LDA run on Ti4CN3 (space group No. 221) finished: mean density of states in a window of roughly ±0.2 eV centred on E_F = 0.365 states/eV per atom
GGA-PBEsol run on Ba2HfRuO6 (space group Fm-3m), +1.5% uniaxial strain along [001], other dimensions held finished: mean density of states in a window of roughly ±0.2 eV centred on E_F = 0.281 states/eV per atom, electron spin polarization in an energy window around E_F = -93.25 %, largest on-site spin moment = 1.362 μ_B, strain energy E_s = 2.977 meV/atom, σ (uniaxial, tension positive) = 4.987 GPa